DFT results

With PBEsol, we obtain for B20 AlPt (space group P213) (biaxially strained by -1.6% in the (111) plane) a lowest optical-branch frequency at the BZ center (negative for an imaginary mode) of 102.5 cm^-1.